Simulation summary

Within DFT (PBEsol), Pt substituting for Ni in NiCr2O4 (I41/amd) (1 in 4) (remark: doubtful) is found to have a DOS within ~0.4 eV of E_F of 0.851 states/eV per atom, a spin polarization ratio near the Fermi energy of 8.32 % and a total spin moment m_s of the cell of 24.76 μ_B.
A Cd_Au center in δ-AuSn (on 1 of 16 sublattice sites) was studied in HSE06 hybrid DFT (remark: doubtful), where its DOS within ~0.4 eV of E_F equals 0.294 states/eV per atom.
A Mg_Ti center in Ti6PdSb (Pm-3, No. 200) (doped with 4.17% magnesium) was studied in r2SCAN-L, where its DOS within ~0.4 eV of E_F equals 1.169 states/eV per atom.
A neutral Cr vacancy in Nb2CrMn (P4/mmm) (32-atom cell) was studied in r2SCAN meta-GGA, where its DOS within ~0.4 eV of E_F equals 0.759 states/eV per atom.